First-principles data

Compound  Space group  System  Functional  Remark  Result
the gas-phase reaction In(NH2)2(NMe2) → In(NH2)(NMe2) + NH2  -  -  a collision-limit estimate on ωB97M-V//PBE0-D3(BJ)  not checked against measurements  log10 of an upper bound on the high-pressure rate constant in s⁻¹ (200 °C) -15.0; log10 of an upper bound on the high-pressure rate constant in s⁻¹ (300 °C) -9.2; log10 of an upper bound on the high-pressure rate constant in s⁻¹ (400 °C) -5.1
surface-bound Al(CH$_{3}$)ClI on aluminum-terminated Al$_{3}$Ta(110)  -  -  r2SCAN+rVV10//rev-vdW-DF2  the same calculation in rev-vdW-DF2 missed its lab check  adsorption energy (negative if bound) -2.23 eV; formation energy (against Al(s), CH4(g), HCl(g), HI(g) and H2(g)) -3.66 eV
Al(N(CH3)2)3 adsorbed on Al-terminated θ-CuAl2(001)  -  -  detailed balance with unit sticking on RPBE//rev-vdW-DF2  the same calculation in rev-vdW-DF2 missed its lab check on binding energies  log10 of the desorption rate constant in s⁻¹ (200 °C) 8.6; log10 of the desorption rate constant in s⁻¹ (300 °C) 10.4; log10 of the desorption rate constant in s⁻¹ (400 °C) 11.7
Si(111) covered by 1 ML F (one per top Si atom)  -  etch step (*Si)3SiF + CF3(g) → (*Si)2SiF(CF3) + *Si• (CF3• breaking the Si-Si back bond), 1.15 nm² slab cell  rev-vdW-DF2//r2SCAN+rVV10  r2SCAN+rVV10 missed its lab check on barriers; semilocal DFT tends to lower or remove radicals' barriers  activation barrier (from the adsorbed state) 0.60 eV; transition-state energy (relative to the separated reactants) 0.47 eV; overall barrier (largest rise from any state to a later one) 0.60 eV
gas-phase dissociative electron attachment e⁻ + tBuBr → CH3CBr(CH2)CH3 + H⁻  -  parent molecule: tert-butyl bromide  CCSD(T)//ωB97X-D3(BJ)  not checked against measurements  thermochemical threshold energy at 0 K 3.52 eV
gallium antimonide  #216  coherent twin boundary on (111), ortho-twin, ε$_{∥}$ = −2% (biaxial)  LDA on r2SCAN geometries  not checked against measurements  fault energy 15.1 mJ/m²
pristine α-Al$_{2}$O$_{3}$(0001)  -  ordered monolayer of the thiol C11H25NS (R-SH → RS* + H*, R = 11-aminoundecyl, H* on a surface anion), surface density 2.56 molecules per nm², 1 in each cell  rev-vdW-DF2  not checked against measurements  reaction energy per molecule (from the uncoated surface and the gas, negative if favourable) -2.33 eV; reaction energy per area (from the uncoated surface and the gas, negative if favourable) -5.9 eV/nm²
interstitial Li at the 180° domain wall on (010) in polar orthorhombic (Pca21) Hf0.5Zr0.5O2  -  Pbca-like DW, reversed tetragonal mode, in-register polar layers, c-layered cations, q = +1, defect at nonpolar parent position (0, 0, 0.5), A$_{DW}$ = 53 Å² per defect  HSE06 on r2SCAN+rVV10 geometries  not checked against measurements; uncorrected for its images' field, which can attract the wall  binding energy to the wall (positive if they attract) -0.002 eV; size of its energy difference between the two domains 0.000 eV
3C-silicon carbide  #216  B–B defect pair (B$_{C}$–B$_{C}$), minimum-energy configuration at every charge state  r2SCAN  not checked against measurements  lowest principal value of the elastic dipole (positive if it expands the crystal) (charge 0) -4.4 eV; middle principal value of the elastic dipole (positive if it expands the crystal) (charge 0) 21.0 eV; highest principal value of the elastic dipole (positive if it expands the crystal) (charge 0) 21.1 eV
amorphous multicomponent oxide with In, Ga and Zn cations in a mole ratio of 5:1:6  -  O atom (bonded to 3 In and 2 Zn; 2.49 Å from the defect) at interstitial H (charge +1; as a hydroxyl; nearest metals Zn at 2.2 Å, Zn at 2.5 Å, In at 2.6 Å, In at 2.7 Å and Ga at 2.9 Å)  r2SCAN  such values missed their lab check; a learned potential made the glass  quadrupole coupling C_Q of ¹⁷O -1.59 MHz; field-gradient asymmetry η 0.64
InP (space group F-43m) doped with 7.3×10²⁰ cm⁻³ Cd occupying 3.7% of the In sublattice  -  periodically repeated neutral impurity, at the pure host's r2SCAN+rVV10 lattice constants, SOC not included  HSE06 on r2SCAN geometries  this method missed its lab check  calculated change in the band gap on doping (between the host-like band edges) -0.059 eV
sinoite (disilicon dinitride oxide)  -  vacancy–B defect pair (V$_{N}$–B$_{Si}$), charge -1, spin 1/2, about C1 symmetry, nucleus: Si with 1 O at 1.65 Å, 2 N at 1.74 to 1.77 Å and 1 Si at 2.48 Å, 3.43 Å from the atom with the most spin  DD-PBE0 on HSE06 geometries  this charge is never the stable one; the isotropic part lacks core polarization  isotropic ²⁹Si hyperfine coupling a -480 MHz; axial ²⁹Si hyperfine coupling b (A∥ = a + 2b) -20.2 MHz
a 2-atom Ir cluster on Ir(111)  -  unreacted with the surface  RPBE  the same calculation in r2SCAN+rVV10 missed its lab check  energy of the heaped or upright form less the flat-lying form 1.80 eV
free-standing (001) slab of tetragonal (P42/nmc) HfO$_{2}$ with 6 cation layers  -  hkl for a 3.6 × 3.6 × 5.2 Å cell, 2 O_ads (peroxo) per 25 Å² cell per side  r2SCAN+rVV10  not checked against measurements; it may have no barrier to the lower form; only metastable  surface stress along the cell's 5.04 Å edge (positive if tensile) 1.09 N/m; surface stress perpendicular to the cell's 5.04 Å edge (positive if tensile) 0.78 N/m; magnitude of the shear surface stress along the cell's 5.04 Å edge 4.86 N/m
SiH$_{2}$SiH$_{2}$ on Si-terminated tetragonal WSi$_{2}$(112)  -  -  rev-vdW-DF2  this method missed its lab check; some starts fell apart, so it may be short-lived  formation energy (against SiH4(g) and H2(g)) -1.18 eV
MoOCl$_{4}$* → MoOCl$_{3}$* + Cl* on Mo(110) precovered with 7.1 CH$_{3}$/nm²  -  slab cell with a surface area of 1.12 nm²  r2SCAN+rVV10//rev-vdW-DF2  the same calculation in rev-vdW-DF2 missed its lab check on clean surfaces' barriers; the layer rearranges into a higher form than its reference, and a lower one may exist; the barrier may be too high, as the path starts above the reactants' lowest state  activation barrier from the adsorbed reactant 0.77 eV